Q: What does RPBE//rev-vdW-DF2 give for the net deposition reaction MoF6 (g) + 3⁄2 N2H4 (g) -> Mo (s) + 3⁄2 N2 (g) + 6 HF (g) (remark: this method missed its lab check, putting depositions too far uphill)?
A: The electronic reaction energy ΔEr is 0.53 eV, the Gibbs reaction energy at 200 °C, all gases at 1 bar each is -3.17 eV, the Gibbs reaction energy at 300 °C, all gases at 1 bar each is -3.87 eV and the Gibbs reaction energy at 400 °C, all gases at 1 bar each is -4.57 eV.